Ca4Rh3H12 (Im-3m) by r2SCAN+rVV10 → V/N 10.0 Å³ per atom
B2 NbRu (Pm-3m), (110) surface plane by DFT-r2SCAN → surface energy per unit area 1.97 J/m²
GaRhCl6 (C2/c) by DFT-r2SCAN → volumetric mass density 3.47 g/cm^3, E_compound − E_competing phases 15 meV/atom, atomization energy per atom 3.07 eV atom⁻¹
NaNi2MnO6 (R3) by r2SCAN+U → V/N 9.7 Å³ per atom
BaPtZn (Pnma) by r2SCAN+rVV10 → volumetric mass density 9.38 g/cm^3, E_compound − E_competing phases 38 meV/atom, atomization energy per atom 4.01 eV atom⁻¹, electronic density of states at the Fermi level N(EF) 0.29 per eV per atom
LiAl(CO3)2 (R-3), compare: mixture by PBEsol against the same mixture → formation energy with respect to competing phases (PBEsol) -60 meV/atom
Si with 35% Ge, doped with 10^16.7 cm⁻³ B and 10^17 cm⁻³ C, grown at 600 °C with 10^−1 bar of hydrogen, annealed at 300 °C by VASP (PBEsol with hybrid band edges) → log₁₀ of the valence-band hole concentration in cm⁻³ 16.69, μ − μ_sat 1.16 eV
rubidium tetrabromopalladate (Rb2PdBr4) (I4/mmm), (101) surface plane by r2SCAN+rVV10 → surface energy per unit area 0.16 J/m²
Y2Ti5N8 (P-1) by DFT-r2SCAN → V/N 11.5 Å³ per atom
La7Te8 (Fm-3m) by r2SCAN+rVV10 → calculated band gap 0.00 eV
Hg2SiO4 (Fddd) by DFT-HSE06 → calculated Eg^dir 2.91 eV
Li3Ba4SiP2 (Pm) by DFT-r2SCAN → formation energy -0.76 eV atom⁻¹
Tm3Cu4Sn4 (C2/m), (20-1) surface plane by DFT-r2SCAN → Ead (intact NH3, r2SCAN) -1.28 eV
Cs2CdCl4 (I4/mmm) by DFT (LDA) → volumetric mass density 4.01 g/cm^3
10^15 cm⁻³ Mg-doped Cu2O from growth at 600 °C and anion share 1 by VASP (PBEsol with hybrid band edges) → acceptor level EA 0.145 eV, base-10 logarithm of the compensating charge per cubic centimeter 18.15
Y5Ni2Pb (Cmcm) by DFT-r2SCAN → volumetric mass density 6.31 g/cm^3, E_compound − E_competing phases 153 meV/atom, atomization energy per atom 4.39 eV atom⁻¹, electronic density of states at the Fermi level N(EF) 0.99 per eV per atom